{"formula": "GeSb2Se4", "sg": "R-3m", "case": "-1.5% uniaxial strain along [0001]", "xc": "HSE06 hybrid DFT", "calculated E_g^dir [eV]": 0.320}
{"formula": "Ba₃As₂O₈", "sg": "R-3m, No. 166", "xc": "HSE06 hybrid DFT", "calculated E_g^dir [eV]": 6.492}
{"formula": "Mg4ZnO5", "sg": "I4/mmm", "case": "at 12 GPa", "xc": "DD-r2SCANH", "calculated E_g^dir [eV]": 7.747}
{"formula": "CaZn2P2", "sg": "P-3m1", "case": "+1.5% uniaxial strain along [11-20]", "xc": "DD-PBE0", "calculated E_g^dir [eV]": 1.510}